Computed values

With transition-state theory on HSE06-D3(BJ)//r2SCAN+rVV10, we obtain for the reaction C4H9S* → C4H8 + S* + H* at a full inhibitor layer of butanethiol (bound by BuSH + NH2* → C4H9S* + NH3; 3.8 per nm²) on amine-functionalized monoclinic HfO2(001) bearing 3.8 bridging NH2 and 3.8 bridging OH groups per square nanometer (in-plane cell area 1.06 nm²) (remark: r2SCAN+rVV10 missed its lab check on layers' densities and losses; a higher saddle may lie on the way; other bonds change too; the slab has a lower form; with estimated vibrations) a base-10 logarithm of the forward rate constant in s⁻¹ at 250 °C of -15.5.